According to HSEsol, tetragonal K₂HgSnTe₄ [I4̄2m, tetragonal] has a magnetic moment of 0.0 Bohr magnetons per atom.
At the optB86b-vdW level, Ti2PTe2 [R-3m] shows a magnetic moment of 0.0 Bohr magnetons per atom.
According to r2SCAN, Ag5Au5Zn2 [C2/m] has a magnetic moment of 0.0 Bohr magnetons per atom.
At the r2SCAN+U level, Ca2TaMoO6 [P21/m] shows a magnetic moment of 0.0 Bohr magnetons per atom.